First-principles data

MACE-MPA-0 (machine-learned potential) predicts that Cs₂ClI [R3̄m] has a formation energy of -1.86 eV per atom. HSE06@PBE predicts that a two-dimensional structure of CdI2-type hafnium disulphide (N = 2 layers) has a calculated band gap of 2.05 eV. Experiment gives bulk HfS2 (P-3m1) a band gap of 1.96 eV (indirect). WC gives a neutral vacant As site (next to 1 B) in In₂BAs₃ [P3m1] (+3% biaxial strain in the (0001) plane of the ordered structure, 24-atom supercell, referenced to the pure elements) (remark: doubtful: it includes the strain energy of another functional's geometry) a formation energy of 2.29 eV. AM05 gives Ag substituting for Li (site 1 of 2) in Li6CuAl [P-6m2] (16.7% Ag) a density of states within about 0.4 eV of the Fermi level of 0.344 states/eV per atom. MACE-MPA-0 (machine-learned potential) gives ScNbB2 [Pmn21] a volume of 12.1 Å³ per atom. GGA-PBEsol gives a neutral vacant C site (next to 1 Si) in GeSi₂C₂Sn [P3m1] (24-atom supercell) a density of states within about 0.4 eV of the Fermi level of 0.256 states/eV per atom. GGA-PBE gives a (0 1 0)-oriented surface of VNbO₄ [P2₁/c] (7.1 Å thin film) a calculated band gap of 0.00 eV. PBE+D3(BJ) predicts that a sheet of alpha-SnO [P4/nmm] (1 layer) has a cleavage energy of 0.56 J/m². DFT-LDA gives Cd4S3Te [Pmm2] a calculated band gap of 0.27 eV. r²SCAN gives Ta₂NbSb [Ama2] a volume of 18.4 Å³ per atom. GGA-PBEsol predicts that the (010) surface of TaNbC2 [C2/m] (6.3 Å film) has a surface energy of 3.53 J/m². optB86b-vdW gives neutral Mg on the Ti site in Mg₂TiGeO₆ [R3] (40-atom supercell) a net spin moment of the cell of 1.998 μB and a largest spin moment on one atom of 0.177 μB.